Computed values

## CaNiTi2O6 (C2/c)
r²SCAN+U results
valence-band effective DOS at 300 K: 2.2e+20 per cm³
splitting between the top valence band and the next same-spin band: 0.13 eV
absolute energy difference between the majority- and minority-spin VBMs: 0.41 eV

## Ru2HfIn (P4/mmm)
r2SCAN results
absolute value of eQV_zz/h at the hafnium nucleus: 415 MHz
highest nuclear quadrupole resonance frequency of hafnium: 88.8 MHz
EFG tensor eigenvalue V_zz for In: -3.20 ×10²¹ V/m²
EFG asymmetry parameter η at the In site: 0.00
absolute value of eQV_zz/h at the indium nucleus: 59.7 MHz
highest nuclear quadrupole resonance frequency of indium: 9.94 MHz

## Li3MoO4 (Pmmn)
r²SCAN+U shifted to the HSE06 gap results
refractive index n along [100] at λ = 589 nm: 2.14
n (E ∥ b, λ = 589 nm): 1.76
refractive index at 589 nm for light polarized along c: 2.05

## Sr3Ir4Si4 (I-43m)
r2SCAN results
Im ε_inter at ħω = 0.5 eV: 87
Im ε_inter at ħω = 0.75 eV: 30
Im ε_inter at ħω = 1 eV: 18
Im ε_inter at ħω = 1.25 eV: 24
Im ε_inter at ħω = 1.5 eV: 17
Im ε_inter at ħω = 2 eV: 10

## PtAg6Au (P4/mmm)
r2SCAN results
Im ε_inter at ħω = 0.5 eV: 155
Im ε_inter at ħω = 0.75 eV: 35
Im ε_inter at ħω = 1 eV: 14
Im ε_inter at ħω = 1.25 eV: 10
Im ε_inter at ħω = 1.5 eV: 8.0
Im ε_inter at ħω = 2 eV: 7.3

## La2CoPd3Ge4 (P4mm)
r2SCAN results
Co–Ge nearest-neighbor distance: 2.35 angstrom
Pd–Ge nearest-neighbor distance: 2.51 angstrom
La–Ge nearest-neighbor distance: 3.16 angstrom
La–Pd nearest-neighbor distance: 3.31 angstrom

## RbNaZn2P2 (P-3m1)
r2SCAN results
mean Rb Bader volume: 27.8 Å3
mean Na Bader volume: 9.5 Å3
mean Zn Bader volume: 18.0 Å3
mean P Bader volume: 32.0 Å3

## NiTeS (Pmn21)
r2SCAN results
S 3p orbital occupancy per atom: 4.6
DOS-weighted average of E − E_VBM over occupied S 3p states: -4.53 eV

## C20H42S2 (P-1)
r²SCAN+rVV10 results
mean C Bader volume: 8.1 Å3
mean H Bader volume: 6.4 Å3
mean S Bader volume: 26.6 Å3

## V2Ru3In (P4/mmm)
r2SCAN results
reflection dip wavelength λ_dip: 720 nm
reflectivity at the dip: 59 %

## Y2NiIr3Ga4 (P-4m2)
r2SCAN results
volume-normalised absorption cross-section of a small spherical particle in water over 400–700 nm: 16 μm²/μm³
volume-normalised absorption cross-section of a small spherical particle in water over 700–1350 nm: 5.7 μm²/μm³

## Cu2FeInSe4 (I-42m)
r2SCAN results
conduction-band effective mass: 1.80 mₑ